Calculations on Hg3MgTe4 (P-43m) with MACE-MPA-0 (machine-learned potential) yield an aggregate compressional wave velocity VP of 2.918 km/s, an aggregate shear-wave velocity VS of 1.472 km/s and an elastic-constant Debye temperature TD of 148.2 K.
Calculations on CoCa3O (Pm-3m) with PET-OMat-S (machine-learned potential) yield an aggregate compressional wave velocity VP of 5.230 km/s, an aggregate shear-wave velocity VS of 3.117 km/s and an elastic-constant Debye temperature TD of 365.5 K.